Formula & System & Theory & Remark & E$_{des}$ of the etch product [eV] \\
\hline
MgCl2(10-14) & reaction Mg(hfac)* + Cl* → Mg vacancy + MgCl(hfac)(g) at a top Mg atom (originally bonded to 5 Cl), 1.56 nm² cell & r2SCAN+rVV10 & not checked against measurements & 2.67 \\